Calculations on N$_{4}$O$_{12}$Sn (space group P2$_{1}$/c) with r2SCAN+rVV10 yield a magnetization M of 0.00 Bohr magnetons per atom.

Calculations on Ge$_{4}$Ir$_{3}$Rh (space group Pm) with r2SCAN meta-GGA yield a magnetization M of 0.00 Bohr magnetons per atom.

With DFT (PBEsol), we obtain for the (11-21) facet of BeNi$_{2}$V (space group P6$_{3}$/mmc) (nonmagnetic calculation) a surface energy γ of 2.66 J m⁻².

Calculations on Mo$_{2}$O$_{6}$Rh (space group P4$_{2}$/mnm) with r2SCAN meta-GGA yield a heat of formation of -1.77 eV atom⁻¹.